Simulation summary

Hf2TiSiO8 [P2] by PET-OMat-S (machine-learned potential) => V/N 12.1 Å³/atom
Na2ClBr(11-20) surface [R-3m], 10.4 Å thick layer by MS2 (remark: doubtful: it includes the strain energy of another functional's geometry) => γ_surf 0.33 J m-2